First-principles data

- atomic hydrogen adsorbed on ruthenium (10-15) with hydrogen preadsorbed at 8.9 atoms/nm², simulation cell of 1.69 nm² in the surface plane: RPBE//rev-vdW-DF2 (remark: the same calculation in rev-vdW-DF2 missed its lab check on clean surfaces; the clean surface's cell may differ in width) E_ads − E_ads(clean surface), positive if weaker 0.21 eV